{"formula": "anatase hafnium oxide", "case": "spin-unpolarized", "xc": "r²SCAN", "D_calc [g/cm³]": 8.32, "cohesive energy [eV/atom]": 7.78, "experiment": "HfO2 (monoclinic, P21/c): cohesive energy = 7.6959 eV per atom (0 K); HfO2 (phase not stated): density = 10.108 g/cm³ (X-ray diffraction)"}